Task: estimate the HSE06 on r²SCAN+rVV10 geometries result for monoclinic (P21/c) HfO2 with Al on 6.25% of the cation sites and compensating vacancies on 1.56% of the O sites (clamped to the polar phase's (111) plane at +3% biaxial strain, in its own lowest orientation, one quasi-random Hf30Al2O63 cell) (remark: not checked against measurements).
Answer: calculated band gap (counting any defect levels) 5.64 eV

Q: What does LDA give for Al/Si co-doped HfO2 (6.25/3.12 cat.%, antipolar o-phase, Pbca) with 1.56% of its O sites vacant for charge balance (stress-free, Hf29Al2SiO63 SQS supercell, one configuration) (remark: not checked against measurements)?
A: The calculated band gap (counting any defect levels) is 3.96 eV.

Q: What does LDA give for (Ga, Li) co-doped rutile TiO2 (1 Ti-site Ga and 1 interstitial Li in 8 f.u.) (lowest-energy configuration found, relaxed to zero stress, space group P-1) (remark: not checked against measurements)?
A: The calculated band gap is 2.09 eV.

Task: estimate the LDA result for zirconium-doped wurtzite AlN (6.25% of the cation sites) with 2.08% compensating cation vacancies (stress-free, Al44Zr3N48 SQS supercell, one configuration) (remark: the same calculation in HSE06 missed its lab check).
Answer: calculated band gap (counting any defect levels) 2.41 eV

Q: What does optB86b-vdW give for a 3-layer WSe2 slab with the stacking sequence AbA BcB CaC (stacking listed bottom to top, anions in uppercase) (remark: not checked against measurements)?
A: The calculated band gap is 1.19 eV.

Task: estimate the r2SCAN result for h-BN-like Al0.83Sc0.17N with 4.17% In substitution on the cation sublattice, layers constrained to be planar (stress-free, Al38Sc8In2N48 SQS supercell, one configuration) (remark: the same calculation in HSE06 missed its lab check).
Answer: calculated band gap (counting any defect levels) 2.64 eV

Task: estimate the LDA result for the polar Pca2₁ phase of Hf0.5Zr0.5O2 with 12.5 cat.% Sc and compensating vacancies on 3.12% of O sites ((001) film, equibiaxial strain 0%, one SQS realization, cell contents Hf14Zr14Sc4O62) (remark: not checked against measurements; the polar phase is strongly distorted).
Answer: calculated band gap (counting any defect levels) 3.68 eV

Task: estimate the HSE06 on r²SCAN+rVV10 geometries result for polar orthorhombic (Pca21) HfO2 with In on 12.5% of the cation sites and Ta on 12.5% of the cation sites (no applied stress, one quasirandom Hf24In4Ta4O64 supercell, lowest-energy route found for polarity inversion of 32 f.u., path unconstrained) (remark: the saddle is unconfirmed).
Answer: calculated band gap (at the transition state) 5.59 eV

Task: estimate the r²SCAN+rVV10 result for the (010) 180° DW in polar Pca21-phase HfO2 (tetragonal distortion pattern preserved, polar layers aligned, strain perpendicular to the polar axis of 0% along a and -1.5% along b) (remark: not checked against measurements).
Answer: calculated band gap (of a single domain, on the supercell's k-mesh) 4.99 eV, calculated band gap (with the walls, on the supercell's k-mesh) 4.88 eV, ΔEv (relative to single domain) 0.14 eV and conduction band edge relative to a single domain's 0.03 eV

Task: estimate the HSE06 on r²SCAN+rVV10 geometries result for wurtzite Al0.75Sc0.25N alloyed with In at 2.08% of the cation sites (fully relaxed, one Al35Sc12InN48 SQS, uniform switching through the layered hexagonal (P6_3/mmc) structure).
Answer: calculated band gap (at the transition state) 3.20 eV

Q: What does HSE06 on r²SCAN+rVV10 geometries give for monoclinic (P21/c) ZrO2 with Bi on 12.5% of the cation sites and compensating vacancies on 3.12% of the O sites (stress-free, one quasi-random Zr28Bi4O62 cell) (remark: not checked against measurements; the monoclinic phase is strongly distorted)?
A: The calculated band gap (counting any defect levels) is 3.60 eV.

Task: estimate the r2SCAN result for tetragonal (P42/nmc) HfO2 with Mg on 3.12% of the cation sites and compensating vacancies on 1.56% of the O sites (clamped to the polar phase's (111) plane at -1% biaxial strain, in its own lowest orientation, one quasi-random Hf31MgO63 cell) (remark: not checked against measurements; the tetragonal cell is distorted, and is tetragonal only on average).
Answer: calculated band gap (counting any defect levels) 4.86 eV

Task: estimate the r2SCAN result for rock salt-type Ga0.75Sc0.25N:Y (12.5% of cations) (stress-free, Ga30Sc12Y6N48 SQS supercell, one configuration) (remark: the same calculation in HSE06 missed its lab check).
Answer: calculated band gap (counting any defect levels) 2.04 eV

Q: What does HSE06 give for wurtzite BeO with Mg on 50% of the cation sites (stress-free, one quasi-random Be24Mg24O48 cell) (remark: this method missed its lab check)?
A: The calculated band gap (counting any defect levels) is 6.18 eV.

Task: estimate the HSE06 on r²SCAN+rVV10 geometries result for 4H hexagonal BaTiO3 (stress-free, space group P21) (remark: not checked against measurements; the 4H hexagonal cell's phonons weren't tested).
Answer: calculated band gap 3.61 eV

Task: estimate the HSE06 on r²SCAN+rVV10 geometries result for h-BN-like AlN with 16.7% B substitution on the cation sublattice, layers constrained to be planar (Al40B8N48 SQS supercell, one configuration, coherent with wurtzite (0001) at +1% biaxial strain) (remark: this method missed its lab check).
Answer: calculated band gap (counting any defect levels) 4.37 eV

Q: What does HSE06 on r²SCAN+rVV10 geometries give for wurtzite AlN with Mg on 8.33% of the cation sites and Si on 8.33% of the cation sites ((0001) film at -3% biaxial strain, one quasi-random Al40Mg4Si4N48 cell) (remark: this method missed its lab check)?
A: The calculated band gap (counting any defect levels) is 5.25 eV.

Q: What does HSE06 on r²SCAN+rVV10 geometries give for wurtzite Al0.67Sc0.33N with Gd on 4.17% of the cation sites (stress-free, one quasi-random Al30Sc16Gd2N48 cell, uniform polarization reversal through the layered hexagonal structure) (remark: 4f levels left out)?
A: The calculated band gap (at the transition state) is 2.53 eV.

Q: What does HSE06 on r²SCAN+rVV10 geometries give for polar orthorhombic HfO2 containing Si on 3.12% of cation sites and uncompensated V_O on 1.56% of O sites (0 GPa, one Hf31SiO63 quasirandom supercell, spatially uniform +P to −P switching, tetragonal pathway)?
A: The calculated band gap (at the transition state) is 2.74 eV.

Task: estimate the HSE06 on r²SCAN+rVV10 geometries result for the (100) 180° DW in polar Pca21-phase ZrO2 (with the tetragonal pattern reversed and the polar layers in register) (remark: not checked against measurements).
Answer: calculated band gap (of a single domain, on the supercell's k-mesh) 5.52 eV, calculated band gap (with the walls, on the supercell's k-mesh) 5.55 eV, ΔEv (relative to single domain) -0.04 eV and conduction band edge relative to a single domain's -0.01 eV

Task: estimate the HSE06 on r²SCAN+rVV10 geometries result for h-BN-like GaN with 8.33% La substitution on the cation sublattice, layers constrained to be planar (stress-free, Ga44La4N48 SQS supercell, one configuration) (remark: this method missed its lab check).
Answer: calculated band gap (counting any defect levels) 2.45 eV

Q: What does r²SCAN+rVV10 give for a single GeS sheet adopting the SnS crystal structure (ε_armchair = +2%, zigzag axis fixed, relaxed from a polar configuration) (remark: not checked against measurements)?
A: The calculated band gap is 2.02 eV.

Q: What does HSE06 on r²SCAN+rVV10 geometries give for Sn-substituted rutile TiO2 (1 Sn_Ti per 8-f.u. cell) ((101) film coherently strained to IrO2, space group P-1) (remark: not checked against measurements; for one orientation of the dopants)?
A: The calculated band gap is 3.59 eV.

Task: estimate the HSE06 on r²SCAN+rVV10 geometries result for tetragonal P42/nmc ZrO2 co-doped with Nb on 12.5% of cation sites and N on 6.25% of anion sites (stress-free, Zr28Nb4O60N4 SQS supercell, one configuration) (remark: not checked against measurements).
Answer: calculated band gap (counting any defect levels) 4.30 eV